According to r2SCAN+rVV10, RbKSiOSeS [P-1] has an average volume per atom of 26.2 Å³/atom. At the r2SCAN meta-GGA level, hexagonal Hf₃Zr₃CoAs₂ [P-62m, #189] shows a density of states at the Fermi level of 0.67 per eV per atom. At the r2SCAN+rVV10 level, monoclinic TlAlI₄ [P2₁/c, #14] shows a conduction-band effective mass of 1.20 m_e. According to r2SCAN+U, selenate jarosite RbFe₃(SeO₄)₂(OH)₆ has an incompressibility of 50 GPa.